Formula	Space group	Theory	Result	expt.
Ba1 O8 Ta1 V2	P1, #1	r2SCAN+U shifted to the HSE06 gap	refractive index at long wavelengths 2.05; electronic permittivity 4.20; refractive index at 589 nm 2.33; birefringence at long wavelengths 0.074; birefringence at 589 nm 0.254; onset of direct absorption at 1 per μm 2.02 eV	-
Ca1 Cl4 Mg1	P2/m, #10	HSE06 hybrid DFT	theoretical band gap 6.37 eV	-
Ga2 Ti1 Zn1	P4/mmm, #123	r2SCAN meta-GGA	quadrupole coupling size (Zn) 12.7 MHz; highest NQR line (Zn) 3.81 MHz; field gradient Vzz (Ga) 7.57 ×10²¹ V/m²; field gradient's asymmetry (Ga) 0.36; quadrupole coupling size (Ga) 31.3 MHz; highest NQR line (Ga) 16.0 MHz	-
CaPtSn3	I4mm	r2SCAN meta-GGA	nearest neighbours (Pt–Sn) 2.57 Å; nearest neighbours (Ca–Sn) 3.50 Å	-
Fe3 Nb1 Ni12	P4/mmm, #123	r2SCAN meta-GGA	nearest neighbours (Fe–Ni) 2.46 Å; nearest neighbours (Ni–Ni) 2.49 Å; nearest neighbours (Nb–Ni) 2.51 Å	-
Al1 Mn2 Ti1	Fm3̄m, #225	r2SCAN meta-GGA	site moments (Mn) 2.39 μB; site moments (Ti) -1.01 μB; site moments (Al) -0.10 μB	-
Ni2 Sc2 Zn1	Immm, #71	r2SCAN meta-GGA	wavelength (dip in reflectance) 450 nm; reflectance (dip in reflectance) 49 %	-
Sc6SbSe5	C2/m	r2SCAN meta-GGA	mean Bader basin volume (Sc) 11.7 Å³; mean Bader basin volume (Sb) 35.8 Å³; mean Bader basin volume (Se) 29.7 Å³	-
Lu2 Ni12 P7	P6̄, #174	r2SCAN meta-GGA	interband ε2 (0.5 eV) 92; interband ε2 (0.75 eV) 47; interband ε2 (1 eV) 40; interband ε2 (1.25 eV) 28; interband ε2 (1.5 eV) 20; interband ε2 (2 eV) 14	-
Co2 Ni1 Te4	C2/m, #12	r2SCAN meta-GGA	bulk modulus 72 GPa	-
Ag1 K1 Se2 Te1 Zr1	P2₁/m, #11	r2SCAN+rVV10	field gradient Vzz (Zr) -3.84 ×10²¹ V/m²; field gradient's asymmetry (Zr) 0.85; quadrupole coupling size (Zr) 16.3 MHz; highest NQR line (Zr) 4.43 MHz; field gradient Vzz (Te) 22.4 ×10²¹ V/m²; field gradient's asymmetry (Te) 0.36	-
F5 Y1 Zn1	C2/c, #15	HSE06 hybrid DFT	theoretical least direct gap 7.71 eV; theoretical band gap with spin-orbit coupling 7.71 eV	-
Sc5GeO5	C2/m	r2SCAN meta-GGA	colour CIELAB (L*) 54; colour CIELAB (a*) -1; colour CIELAB (b*) -7; colour CIELAB (C*) 7	-
Ga2 La2 Ni4 Sr1	C2/m, #12	r2SCAN meta-GGA	energy of formation -0.42 eV per atom	-
Nb2 O15 Ti2 Y4	Imm2, #44	r2SCAN meta-GGA	electrons per atom (filled shells, Y 4d) 1.1; band centre from the valence band top (filled shells, Y 4d) -2.76 eV; electrons per atom (filled shells, Ti 3d) 1.9; band centre from the valence band top (filled shells, Ti 3d) -2.96 eV; electrons per atom (filled shells, Nb 4d) 2.5; band centre from the valence band top (filled shells, Nb 4d) -3.88 eV	-
Br6 Li1 Sn1 Tl2	P2₁/c, #14	r2SCAN+rVV10	sizes of spin moments (with spin-orbit coupling, Sn) 0.21 μB	-
Pb3Sn4S8	C2/m	r2SCAN+rVV10	states at the Fermi level per eV per atom of its element (Pb 6s) 0.00; states at the Fermi level per eV per atom of its element (Pb 6p) 0.001; states at the Fermi level per eV per atom of its element (Sn 5s) 0.023; states at the Fermi level per eV per atom of its element (Sn 5p) 0.004; states at the Fermi level per eV per atom of its element (S 3p) 0.017	-
BiIn2Te3	Immm	r2SCAN+rVV10	elastic constant (C44) 11.4 GPa; elastic constant (C55) 41.1 GPa; elastic constant (C66) 10.4 GPa	-
Cs2 Cu3 F12 Sn1	R3̄m, #166	r2SCAN+U	energy of formation -2.45 eV per atom	-
Al1 Ba2 O6 U1	Fm3̄m, #225	r2SCAN+U	nearest neighbours (Al–O) 1.96 Å; nearest neighbours (U–O) 2.16 Å; nearest neighbours (Ba–O) 2.91 Å	-
Al2 S3 Se1 Zn1	P1, #1	r2SCAN meta-GGA	volume 21.7 Å³ per atom	-
F1 Nb1 O4 Zr1	P222₁, #17	r2SCAN meta-GGA	hole mass (along b) 1.4 m_e; hole mass (along a) 1.7 m_e; hole mass (along c) 6.7 m_e	-
Cu1 Rh2 V1	P4/mmm, #123	r2SCAN meta-GGA	reflectance (450 nm) 68 %; reflectance (550 nm) 70 %; reflectance (633 nm) 69 %; reflectance (650 nm) 69 %	-
Ag5 Pt4	Cm, #8	r2SCAN meta-GGA	theoretical band gap 0.00 eV	-
PdPuO4	P21/c	r2SCAN+U	energy above hull 164 meV/atom; density 8.57 g/cm³	-
nitrochlorobenzene (C₆H₄O₂NCl)	P1̄, #2	r2SCAN+rVV10	mean Bader charge (C) 0.49 e; mean Bader charge (H) 0.25 e; mean Bader charge (O) -1.23 e; mean Bader charge (N) -1.33 e; mean Bader charge (Cl) -0.17 e	-
Ru2AlSb	Fm-3m	r2SCAN meta-GGA	electrons per atom (filled shells, Ru 4d) 7.7; band centre from the Fermi level (filled shells, Ru 4d) -3.16 eV; electrons per atom (filled shells, Al 3p) 2.0; band centre from the Fermi level (filled shells, Al 3p) -5.07 eV; electrons per atom (filled shells, Sb 5s) 1.3; band centre from the Fermi level (filled shells, Sb 5s) -11.64 eV	-
Sr2Pd3In	P63/mmc	r2SCAN meta-GGA	field gradient Vzz (Sr) 0.87 ×10²¹ V/m²; field gradient's asymmetry (Sr) 0.00; quadrupole coupling size (Sr) 6.41 MHz; highest NQR line (Sr) 1.07 MHz; field gradient Vzz (Pd) -8.81 ×10²¹ V/m²; field gradient's asymmetry (Pd) 0.14	-
B2 Ca3 Ni7	R3̄m, #166	r2SCAN meta-GGA	electrons per atom (filled shells, Ni 3d) 8.9; band centre from the Fermi level (filled shells, Ni 3d) -1.98 eV; electrons per atom (filled shells, B 2p) 2.8; band centre from the Fermi level (filled shells, B 2p) -4.29 eV	-
YPb2	Cmcm	r2SCAN meta-GGA	energy of formation -0.51 eV per atom	YPb2 (phase not stated): formation enthalpy -111.7 kJ/mol (direct isoperibol calorimetry)
Hf4 Ir5 Y1	P4/mmm, #123	r2SCAN meta-GGA	resistivity times mean free path along worst axis 90.9 ×10⁻¹⁶ Ω m²	-
Ac1 Mo1 O4	I4₁/a, #88	r2SCAN+U	field gradient Vzz (O) -3.92 ×10²¹ V/m²; field gradient's asymmetry (O) 1; quadrupole coupling size (O) 2.43 MHz; highest NQR line (O) 0.642 MHz	-